r²SCAN ΔSCF on r²SCAN+rVV10 geometries predicts that a surface N atom (bonded to N and 3 Si; 2.5 Å below the adsorbate-free surface's top heavy atom) beside reacted XeF2 (split into Xe (with no bond to the surface) and 2 × F (on Si)) on amorphous Si₃N₄ with NH₂ and NH surface densities of 4.3 and 4.3 nm⁻², respectively (coverage 0.86 per nm²) (remark: its lab check passed, but had no case like this; one small patch, and a learned potential made the glass; the surface is metastable, as it has a lower form; other products may be lower) has a core-level N 1s binding energy (from the vacuum level of the adsorbate-free surface, calibrated to one measured line) of 403.64 eV, a core-level N 1s binding-energy shift (relative to the substrate's own line) of 2.63 eV, an initial-state part of the N 1s shift (relative to the substrate's own line) of 2.82 eV and a final-state (screening) part of the N 1s shift (relative to the substrate's own line) of -0.19 eV. r²SCAN ΔSCF on r²SCAN+rVV10 geometries gives an N atom (in C11H25HfN3; bonded to H, 2 C and Hf; donating an H bond to O; N-C 1.47 to 1.48 Å, N-Hf 2.31 Å) of reacted HfCp(NMe2)3 (turned into C11H25HfN3 (with H2 from the slab, on O)) on α-quartz SiO2(0001) with 9.7 geminal silanols per nm² (coverage 0.70 per nm²) (remark: its lab check passed, but had no case like this; other products may be lower) a core-level N 1s binding energy (from the vacuum level of the adsorbate-free surface, calibrated to one measured line) of 405.35 eV.